DFT (PBEsol) run on ordered Sc₀.₅Al₀.₅N (space group C2/m), biaxially strained by +0.8% in the (010) plane finished: distance from nitrogen to the furthest atom in its first coordination sphere = 2.266 Å, strain component in the direction normal to (010) = -0.324 %
DFT (PBEsol) run on SnGeSi₄N₈ (space group Pm), ε_[001] = +3%, uniaxial finished: distance from nitrogen to the furthest atom in its first coordination sphere = 2.006 Å, mean transverse strain ε_trans = -0.766 %
r2SCAN meta-GGA run on Zr₆CN₅ (space group P2/m), ε_[100] = +2.4%, uniaxial finished: distance from nitrogen to the furthest atom in its first coordination sphere = 2.366 Å, mean transverse strain ε_trans = -0.573 %
DFT (PBE) run on Sc3In2N5 (space group C2/m), -1.5% uniaxial strain along [001] finished: distance from nitrogen to the furthest atom in its first coordination sphere = 2.345 Å, mean transverse strain ε_trans = 0.316 %